Simulation summary

ordered YAs0.2Sb0.8(110) surface [#139], 12.1 Å slab
functional: PBEsol
work function Φ: 4.16 eV